Calculated properties

NbPt4S6Se4 (space group P3m1), +1.6% uniaxial strain along [11-20] / GFN1-xTB (tight binding) / calculated band gap: 0.0 eV
VZrHfTe6 (space group R3, rhombohedral) / r²SCAN+D3(BJ) / volume: 29 Å³/atom
Cd3STe2 (space group Imm2, orthorhombic), ε_biax = -3% in the (001) plane / LDA / energy relative to the unstrained cell: 8.324 meV/atom / mean in-plane stress, positive in tension: -1.505 GPa
IrNiCu3Al5 (space group P4mm) / vdW-DF-C09 / density of states within about 0.2 eV of the Fermi level: 0.302 states/eV per atom
CoPd2Re (space group I4/mmm, tetragonal) / r²SCAN (remark: without LO-TO splitting) / highest zone-center phonon frequency: 275 cm-1
Pd5Co (space group Cmmm, orthorhombic), up-up-down magnetic order / r²SCAN-L / calculated band gap: 0.0 eV
Ga4BPAs4 (space group Imm2, orthorhombic) / HSE / calculated smallest direct gap: 1.020 eV
WTiO4 (space group C2/m, monoclinic), same cell size and shape as TiVO4 / LDA / density of states within about 0.4 eV of the Fermi level: 0.484 states/eV per atom
InTi3 (space group P4/mmm, tetragonal) / GGA-PBEsol (remark: doubtful: the cell is unstable against strain in DFT) / elastic constant C11: 91.36 GPa / elastic constant C12: 140.0 GPa / elastic constant C13: 104.3 GPa / elastic constant C33: 121.9 GPa / elastic constant C44: 73.80 GPa
KLaRu2O6 (space group C2/m) / r²SCAN / formation energy: -1.7 eV/atom
Ir4WMoSi2 (space group P4/mmm, tetragonal) / PBEsol+DMFT / largest lasting moment of a d shell in the paramagnet: 0.146 μB / largest instantaneous moment of a d shell: 1.737 μB / mass enhancement of the quasiparticles: 1.050
MoW3O12 (space group I4mm, tetragonal), +2% biaxial strain in (110), no Poisson relaxation / HSE / calculated band gap: 1.4 eV
MnAg2I6 (space group Fm-3m, cubic) / vdW-DF2 / density of states within about 0.2 eV of the Fermi level: 0.430 states/eV per atom / spin polarisation near the Fermi level: 19.82 % / largest spin moment on one atom: 3.242 μB
Nb2Se (space group P4/nmm, tetragonal) / SOGGA / density of states within about 0.2 eV of the Fermi level: 0.664 states/eV per atom
PdMnCo2 (space group P4/nmm, tetragonal) / LDA / density of states within about 0.2 eV of the Fermi level: 1.416 states/eV per atom / spin polarisation near the Fermi level: -5.13 % / shear modulus (Hill average): 84.91 GPa / Young's modulus (Hill average): 226.7 GPa / elastic constant C11: 293.3 GPa / elastic constant C12: 170.0 GPa
K2NiF4-type Ca2GeO4 (space group I4/mmm), +1.5% biaxial strain in the (001) plane, other dimensions held / B1WC / calculated smallest direct gap: 5.070 eV
C6H5IN2 (space group P-1, triclinic) / rVV10 (remark: without LO-TO splitting) / highest zone-center phonon frequency: 3142 cm-1
MoV2O6 (space group P-31m, trigonal), same cell size and shape as Ta2MoO6 / vdW-DF2 / spin polarisation near the Fermi level: 99.78 % / largest spin moment on one atom: 1.446 μB
Ni2SrBa3Sb2O12 (space group P-4m2, tetragonal), same cell size and shape as Ba3SrNi2Bi2O12 / r²SCAN (remark: doubtful: two programs disagree under PBEsol) / reflectance at 589 nm: 9.163 %
Ru2TaP2 (space group P-3m1, trigonal) / r²SCAN / density: 9.978 g/cm³ / mean distance to the nearest neighbour: 2.328 Å / lattice constant a: 3.759 Å / lattice constant c: 6.053 Å / mean distance from the Ru site to its 4 nearest neighbours: 2.297 Å
KSbI4 (space group C2/m, monoclinic) / evGW0@r²SCAN / calculated band gap: 2.8 eV
GaB2NSb2 (space group P3m1) / r²SCAN / formation energy: 0.2 eV/atom
WBi2O6 (space group Aea2, orthorhombic), ε_biax = -1.5% in the (001) plane / GGA-PBEsol / calculated smallest direct gap: 1.880 eV
IrRb4S4 (space group C2/m, monoclinic), same cell size and shape as Cs4IrS4 / vdW-DF-cx / net magnetic moment: 0.3 μB/atom